Calculated properties

1. B4Sc3 (space group Immm): r²SCAN logarithmic derivative of the magnetic moment with respect to volume 0.46, incompressibility K 137 GPa
2. ScMn2Si2 (space group I4/mmm): r²SCAN logarithmic derivative of the magnetic moment with respect to volume 1.04, incompressibility K 135 GPa
3. Fe5Mn2Ta (space group I4/mmm): r²SCAN logarithmic derivative of the magnetic moment with respect to volume 0.84, incompressibility K 147 GPa
4. PdSc6Te2 (space group P-62m): r²SCAN logarithmic derivative of the magnetic moment with respect to volume 1.72, incompressibility K 77.7 GPa
5. InPdTi6 (space group Pm-3): r²SCAN logarithmic derivative of the magnetic moment with respect to volume 5.36, incompressibility K 119 GPa
6. MnO24P6Ti3V2 (space group R3): r²SCAN+U logarithmic derivative of the magnetic moment with respect to volume 0.04, incompressibility K 127 GPa
7. Co3PdSb12 (space group R-3): r²SCAN logarithmic derivative of the magnetic moment with respect to volume 5.79, incompressibility K 86.3 GPa
8. Mn2Ni9Sb (space group P4/mmm): r²SCAN logarithmic derivative of the magnetic moment with respect to volume 0.77, incompressibility K 183 GPa
9. In7Sr11 (space group Fm-3m): r²SCAN logarithmic derivative of the magnetic moment with respect to volume 1.38, incompressibility K 25.5 GPa
10. Ni2Pd9Ag (space group P4/mmm): r²SCAN logarithmic derivative of the magnetic moment with respect to volume 1.04, incompressibility K 170 GPa
11. Co2GaMg2 (space group P4/mbm): r²SCAN logarithmic derivative of the magnetic moment with respect to volume 1.16, incompressibility K 91.8 GPa
12. La2MnS5Y (space group Cmc2_1): r²SCAN logarithmic derivative of the magnetic moment with respect to volume 0.14, incompressibility K 70.7 GPa
13. Co2GaIr2Mn2Si (space group P-4m2): r²SCAN logarithmic derivative of the magnetic moment with respect to volume 0.54, incompressibility K 221 GPa
14. EuCdPb (space group P63mc): r²SCAN logarithmic derivative of the magnetic moment with respect to volume -0.01, incompressibility K 40.0 GPa
15. CeCr4Al8 (space group I4/mmm): r²SCAN logarithmic derivative of the magnetic moment with respect to volume 1.04, incompressibility K 88.8 GPa
16. MnFe3 (space group I4/mmm): r²SCAN logarithmic derivative of the magnetic moment with respect to volume 0.65, incompressibility K 144 GPa